Simulation summary

r2SCAN+U gives Ba2MnO4 in #139 a mean phonon frequency (Ba) of 119 cm-1, a mean phonon frequency (Mn) of 277 cm-1 and a mean phonon frequency (O) of 355 cm-1.

r2SCAN with spin–orbit coupling predicts that CB electrons in K2SO3 in #164 has a Seebeck coefficient at 600 K (doping 1e+18 per cm³) of -753 μV/K, a Seebeck coefficient at 600 K (doping 1e+19 per cm³) of -555 μV/K, a Seebeck coefficient at 600 K (doping 1e+20 per cm³) of -358 μV/K and a Seebeck coefficient at 600 K (doping 1e+21 per cm³) of -170 μV/K.

r2SCAN gives Ag3SnF7 in Cm (remark: without LO-TO splitting) a top optical phonon of 538 cm⁻¹.

r2SCAN+U+rVV10 gives InGaTiF6 in #5 (remark: has imaginary modes) a most imaginary phonon frequency of -37 cm-1, a highest phonon frequency of 682 cm-1 and a highest longitudinal phonon frequency at gamma of 682 cm-1.